formula & space group & case & theory & out-of-plane strain ε$_{⊥}$ for the (0001) orientation [%] \\
\hline
Hg$_{3}$S$_{2}$Se & P6$_{3}$mc & biaxial ε$_{∥}$ = +1%, (0001) plane & r2SCAN & -0.903 \\